With r²SCAN+rVV10, we obtain for a neutral Sn atom on In's site in clean InN(0001)-2×2 with In adatoms (1.30 nm² cell) (remark: its electronic state is in doubt; the polar slab has an unscreened field) a mean Sn–host bond distance, first atomic layer (threefold site) of 2.21 Å.